crystal & system & functional & remark & result \\
\hline
SiCO glass without hydrogen (carbon content 9 at.%, represented by Si$_{42}$C$_{10}$O$_{64}$) & reaction Si-O + HBr → Si-Br + H-O of one molecule with one Si-O bond, one 1.67-Å bond, selected as giving a low product energy, whose attacked Si carries 4 O and whose leaving O carries 2 Si set at 133° to the bond, molecule beside it prior to reaction & r2SCAN+rVV10 & the glass is a bond-switching model & distance of the departing oxygen atom from the attacked silicon atom 1.66 Å; distance from the molecule-derived Br to the attacked Si site 5.82 Å; distance d(Br–H) between the molecule's Br and the H being transferred 1.46 Å; d(O_leaving–H_transferred) 4.92 Å \\
amorphous Y2Si2O7 & reaction Si-O + HF → Si-F + H-O of one molecule with one Si-O bond, at one 1.64 Å bond picked as typical, with the attacked Si bonded to 4 O, and the leaving O to 2 Si at an angle of 134° to the bond, at the transition state & r2SCAN+rVV10 & a learned potential made the glass; other bonds change too; leaves out any barrier to the bond's final parting & distance of the departing oxygen atom from the attacked silicon atom 1.81 Å; distance from the molecule-derived F to the attacked Si site 2.45 Å; distance d(F–H) between the molecule's F and the H being transferred 1.48 Å; d(O_leaving–H_transferred) 1.03 Å \\
non-crystalline Zn$_{2}$SiO$_{4}$ & reaction Si-O + CH3OH → Si-OCH3 + H-O of one molecule with one Si-O bond, molecule placed beside a representative 1.62 Å Si–O bond prior to reaction, attacked Si with 4 O neighbours, leaving O with 1 Si and 2 Zn at 120°, 141° to the bond & r2SCAN+rVV10 & a learned potential made the glass; other bonds change too & distance of the departing oxygen atom from the attacked silicon atom 1.63 Å; distance from the molecule-derived O to the attacked Si site 2.87 Å; distance d(O–H) between the molecule's O and the H being transferred 1.04 Å; d(O_leaving–H_transferred) 1.41 Å \\
non-crystalline Hf$_{2}$Si$_{2}$O$_{5}$N$_{2}$ & reaction Si-O + NH3 → Si-NH2 + H-O of one molecule with one Si-O bond, at one 1.59 Å bond picked for a low transition state, with the attacked Si bonded to 3 O and 1 N, and the leaving O to 1 Si and 1 Hf at an angle of 132° to the bond, with the molecule beside it, before it reacts & r2SCAN+rVV10 & a learned potential made the glass; other bonds change too & distance of the departing oxygen atom from the attacked silicon atom 1.59 Å; distance from the molecule-derived N to the attacked Si site 3.63 Å; distance d(N–H) between the molecule's N and the H being transferred 1.03 Å; d(O_leaving–H_transferred) 3.50 Å \\
regular-density glassy SiO$_{2}$ (structure created by bond switching) & reaction Si-O + HCl → Si-Cl + H-O of one molecule with one Si-O bond, final state, r(Si–O) = 1.63 Å before reaction, one bond chosen for a low product energy, attacked SiO_4, leaving OSi_2, angle to the bond 130° & r2SCAN+rVV10 & the glass is a bond-switching model & distance of the departing oxygen atom from the attacked silicon atom 2.83 Å; distance from the molecule-derived Cl to the attacked Si site 2.04 Å; distance d(Cl–H) between the molecule's Cl and the H being transferred 2.88 Å; d(O_leaving–H_transferred) 0.97 Å \\
B/P co-doped amorphous silica (3 B and 2 P per 14 Si, Si$_{28}$B$_{6}$P$_{4}$O$_{75}$ supercell) & reaction Si-O + HCl → Si-Cl + H-O of one molecule with one Si-O bond, with the unreacted molecule near a typical 1.61 Å bond between the Si to be attacked (4 O neighbors) and the leaving O (2 Si neighbors, bond angle 150°) & r2SCAN+rVV10 & the glass is a bond-switching model & distance of the departing oxygen atom from the attacked silicon atom 1.61 Å; distance from the molecule-derived Cl to the attacked Si site 4.23 Å; distance d(Cl–H) between the molecule's Cl and the H being transferred 1.29 Å; d(O_leaving–H_transferred) 3.23 Å \\
non-crystalline SiOCN with 11 atom % H (represented by Si$_{40}$O$_{40}$N$_{18}$C$_{10}$H$_{14}$) & reaction Si-O + H2S → Si-SH + H-O of one molecule with one Si-O bond, at one 1.66 Å bond picked as typical, with the attacked Si bonded to 2 O, 1 N and 1 C, and the leaving O to 2 Si at an angle of 120° to the bond, in the product & r2SCAN+rVV10 & the glass is a bond-switching model; the attacked bond doesn't fully break & distance of the departing oxygen atom from the attacked silicon atom 1.88 Å; distance from the molecule-derived S to the attacked Si site 2.30 Å; distance d(S–H) between the molecule's S and the H being transferred 2.53 Å; d(O_leaving–H_transferred) 0.98 Å \\
amorphous CaMgSi2O6 & reaction Si-O + NH3 → Si-NH2 + H-O of one molecule with one Si-O bond, at one 1.68 Å bond picked as typical, with the attacked Si bonded to 4 O, and the leaving O to 2 Si and 1 Ca at angles of 89° and 124° to the bond, with the molecule beside it, before it reacts & r2SCAN+rVV10 & a learned potential made the glass; other bonds change too & distance of the departing oxygen atom from the attacked silicon atom 1.69 Å; distance from the molecule-derived N to the attacked Si site 2.82 Å; distance d(N–H) between the molecule's N and the H being transferred 1.02 Å; d(O_leaving–H_transferred) 3.48 Å \\
amorphous La2Si2O7 & reaction Si-O + HF → Si-F + H-O of one molecule with one Si-O bond, at one 1.63 Å bond picked for a low transition state, with the attacked Si bonded to 4 O, and the leaving O to 1 Si and 2 La at angles of 94° and 133° to the bond, in the product & r2SCAN+rVV10 & a learned potential made the glass; other bonds change too; the molecule splits at another bond first; the attacked bond doesn't fully break & distance of the departing oxygen atom from the attacked silicon atom 1.73 Å; distance from the molecule-derived F to the attacked Si site 1.82 Å; distance d(F–H) between the molecule's F and the H being transferred 2.17 Å; d(O_leaving–H_transferred) 0.98 Å \\
amorphous Si$_{36}$O$_{75}$H$_{6}$ cell representing SiO$_{2}$ with one OH per six silicon atoms & reaction Si-OH + HBr → Si-Br + H2O of one molecule with one Si-OH bond, at one 1.62 Å bond picked for a low product, with the attacked Si bonded to 4 O, and the leaving O to 1 H and 1 Si at an angle of 118° to the bond, with the molecule beside it, before it reacts & r2SCAN+rVV10 & the glass is a bond-switching model & distance of the departing oxygen atom from the attacked silicon atom 1.63 Å; distance from the molecule-derived Br to the attacked Si site 4.81 Å; distance d(Br–H) between the molecule's Br and the H being transferred 1.44 Å; d(O_leaving–H_transferred) 1.93 Å \\
fluorine-doped silicate glass (SiOF) with 7 at% F (Si$_{36}$F$_{8}$O$_{68}$ supercell) & reaction Si-O + H2S → Si-SH + H-O of one molecule with one Si-O bond, at one 1.59 Å bond picked as typical, with the attacked Si bonded to 1 F and 3 O, and the leaving O to 2 Si at an angle of 153° to the bond, in the product & r2SCAN+rVV10 & the glass is a bond-switching model; the attacked bond doesn't fully break & distance of the departing oxygen atom from the attacked silicon atom 1.81 Å; distance from the molecule-derived S to the attacked Si site 2.13 Å; distance d(S–H) between the molecule's S and the H being transferred 3.84 Å; d(O_leaving–H_transferred) 0.98 Å \\